Calculated properties

r²SCAN run on α-Si3N4, niobium on the silicon site, at the 6c position, 4 × N at ⟨d⟩ = 1.74 Å finished: nearest-neighbour distance dNN of Nb (neighbour: N), charge +1 = 1.92 angstrom, off-centre displacement of the Nb atom at charge +1 = 0.10 angstrom, nearest-neighbour distance dNN of Nb (neighbour: N), charge 0 = 1.96 angstrom, off-centre displacement of the Nb atom at charge 0 = 0.15 angstrom, nearest-neighbour distance dNN of Nb (neighbour: N), charge -1 = 2.00 angstrom, off-centre displacement of the Nb atom at charge -1 = 0.29 angstrom